Simulation summary

compound & space group & theory & remark & result \\
\hline
Zr$_2$NbRh & P4/mmm, no. 123 & DFT-PBEsol & - & formation energy -0.4 eV/atom \\
TaWMo$_2$ & Cmmm, no. 65 & EAM (force field) & without LO-TO splitting & highest zone-center phonon frequency 249 cm-1 \\